First-principles data

Task: estimate the r²SCAN result for the (103) face of barium nickel germanide BaNi2Ge2 (I4/mmm) (without spin polarization).
Answer: specific surface energy 0.75 J/m^2

Q: What does r²SCAN give for the (001) surface of NaHf4P5 (C2/m)?
A: The specific surface energy is 0.85 J/m^2.

Task: estimate the r2SCAN+rVV10 result for the (111) face of Li2PtGa intermetallic (F-43m).
Answer: specific surface energy 0.96 J/m^2

Task: estimate the r2SCAN+rVV10 result for the (0001) face of Cd2SbCl7 (R-3m).
Answer: specific surface energy 0.04 J/m^2

Q: What does r2SCAN+rVV10 give for the (101) face of thallium chloride TlCl2 (I4_1/a)?
A: The specific surface energy is 0.18 J/m^2.

Q: What does r2SCAN+rVV10 give for the (221) face of L12 VRh3?
A: The specific surface energy is 3.10 J/m^2.

Task: estimate the r2SCAN+rVV10 result for the (11-26) face of TlCl3 (thallic chloride) (R-3c).
Answer: specific surface energy 0.25 J/m^2

Task: estimate the r2SCAN+rVV10 result for the (0001) face of 2H-tungsten(IV) sulfide.
Answer: specific surface energy 0.12 J/m^2

Task: estimate the r²SCAN result for the (210) surface of TiRhAs (Pnma).
Answer: specific surface energy 1.43 J/m^2

Task: estimate the r²SCAN result for the (101) surface of ReP2 (Pnnm).
Answer: specific surface energy 1.29 J/m^2

Q: What does r²SCAN give for the (331) face of Ba2PdAu intermetallic (Fm-3m)?
A: The specific surface energy is 0.54 J/m^2.

Q: What does r²SCAN give for the (210) face of lanthanum dysprosium silicide LaDySi (Pnma)?
A: The specific surface energy is 0.99 J/m^2.

Task: estimate the r²SCAN result for the (112) face of Mg2Au intermetallic (Pnma).
Answer: specific surface energy 0.95 J/m^2

Q: What does r2SCAN+rVV10 give for the (121) face of YCu2 intermetallic (Imma)?
A: The specific surface energy is 1.43 J/m^2.

Task: estimate the r2SCAN+rVV10 result for the (0001) face of mercury cadmium bromide HgCd2Br6 (R-3m).
Answer: specific surface energy 0.10 J/m^2

Q: What does r²SCAN give for the (112) surface of Ti5SbTe2 (I4/mcm)?
A: The specific surface energy is 0.81 J/m^2.

Task: estimate the r²SCAN result for the (110) face of Heusler YPd2In.
Answer: specific surface energy 1.10 J/m^2

Task: estimate the PBE result for the (001) face of barium calcium antimonide BaCaSb (I4/mmm).
Answer: specific surface energy 0.26 J/m^2

Q: What does r²SCAN give for the (011) face of strontium copper nickel nitride Sr2CuNiN2 (Pmmm) (without spin polarization)?
A: The specific surface energy is 1.06 J/m^2.

Task: estimate the r²SCAN result for the (310) face of YSc4CO4 (I4/m).
Answer: specific surface energy 1.27 J/m^2

Q: What does r2SCAN+rVV10 give for the (10-13) surface of LaB2N3 (P63/mcm) (remark: may be polar)?
A: The specific surface energy is 1.79 J/m^2.

Task: estimate the PBE result for the (100) face of yttrium antimonide Y4Sb3 (I-43d).
Answer: specific surface energy 0.88 J/m^2

Task: estimate the r²SCAN result for the (010) face of yttrium tungsten nitride YWN3 (Cc).
Answer: specific surface energy 1.31 J/m^2

Q: What does r²SCAN give for the (40-1) face of HfZr2 intermetallic (Cm)?
A: The specific surface energy is 2.08 J/m^2.

Q: What does PBE give for the (10-10) face of trigonal barium silicide?
A: The specific surface energy is 0.57 J/m^2.

Q: What does r²SCAN give for the (110) face of MgCu2-type TmPt2?
A: The specific surface energy is 1.56 J/m^2.

Q: What does r²SCAN give for the (100) face of terbium iridium silicide TbIrSi3 (I4mm)?
A: The specific surface energy is 1.33 J/m^2.

Task: estimate the r2SCAN+rVV10 result for the (110) face of half-Heusler TiPtSb.
Answer: specific surface energy 1.13 J/m^2

Q: What does PBE give for the (103) face of cesium copper sulfide CsCu2S2 (I4/mmm)?
A: The specific surface energy is 0.18 J/m^2.

Task: estimate the r2SCAN+D4 result for the (0001) face of BN (boron nitride) (P-6m2).
Answer: specific surface energy 0.17 J/m^2

Task: estimate the r2SCAN+rVV10 result for the (112) face of zirconium vanadium antimonide ZrVSb (P4/nmm).
Answer: specific surface energy 1.71 J/m^2

Task: estimate the vdW-DF3-opt2 result for the (11-2) surface of TlBiCl6 (C2).
Answer: specific surface energy 0.22 J/m^2